Simulation summary

r²SCAN gives an O atom (bonded to 1 In and 2 Ga; 2.97 Å from the defect) at an O vacancy holding two H (charge +2; as one H on metal and a hydroxyl; the missing O was bonded to 2 In, 1 Ga and 1 Zn; nearest metals Ga at 1.9 Å, Zn at 2.1 Å, In at 2.3 Å, In at 2.5 Å and Zn at 3.3 Å) in a-InGaZnO4 obtained at a quenching rate of 3 K ps⁻¹ (remark: such values missed their lab check; a learned potential made the glass) a C_Q (e²qQ/h) of ¹⁷O of 4.68 MHz and an electric-field-gradient (EFG) asymmetry η of 0.12.